Formula  Symmetry  Case  Method  Remark  Result
bixbyite In2O3  Ia-3  Mo–Al defect pair (MoIn–AlIn), charge +1, spin 1, on the In site with 6 O at a mean 2.18 Å and the In site with 6 O at a mean 2.19 Å, about C1 symmetry, nucleus: Mo with 6 O at 2.01 to 2.17 Å, part of the defect and with the most spin  r²SCAN on HSE06 geometries  not checked against measurements  quadrupole coupling eQVzz/h of ⁹⁵Mo 7.14 MHz
C  Fd-3m  Mo on C's site, charge -1, spin 1/2, about D2d symmetry, nucleus: Mo with 12 C at 1.86 to 2.59 Å, part of the defect and with the most spin  HSE  not checked against measurements  quadrupole coupling eQVzz/h of ⁹⁵Mo -5.12 MHz; field-gradient asymmetry η 0.00
rutile (TiO2)  -  Mo incorporated on the Ti sublattice (MoTi), charge +1, spin 1/2, about Cs symmetry, nucleus: Mo with 6 O at 1.79 to 2.09 Å, part of the defect and with the most spin  r²SCAN on HSE06 geometries  not checked against measurements; its structure isn't quite that of the measured centre  quadrupole coupling eQVzz/h of ⁹⁵Mo -4.56 MHz
wurtzite ZnO  P63mc  Mo incorporated on the Zn sublattice (MoZn), charge +3, spin 1/2, about Cs symmetry, nucleus: Mo with 5 O at 1.79 to 2.16 Å, part of the defect and with the most spin  DD-PBE0 on HSE06 geometries  not checked against measurements  quadrupole coupling eQVzz/h of ⁹⁵Mo -5.64 MHz